[TASK] an O vacancy near the interface of amorphous Al2O3 on amorphous In3GaZn2O8, 0.1 Å into the amorphous In3GaZn2O8 from interface 1, at a site bonded to 1 Al + 1 Ga + 1 In (remark: one site in one model; one charge is only metastable; the glass itself may hold the carrier; a lower structure may be missing; the same calculation in HSE06 missed its lab check): thermodynamic charge-state transition energy (+2/0) measured from the valence band top of amorphous In₃GaZn₂O₈ = 2.41 eV
[r²SCAN] vacant O site near the boundary between non-crystalline HfO₂ and non-crystalline In₃GaZn₂O₈, 0.5 Å into the amorphous In3GaZn2O8 from interface 1 (remark: one site in one model; one charge is only metastable; the glass itself may hold the carrier; a lower structure may be missing; the same calculation in HSE06 missed its lab check): thermodynamic charge-state transition energy (+2/+1) measured from the valence band top of amorphous In₃GaZn₂O₈ = 1.43 eV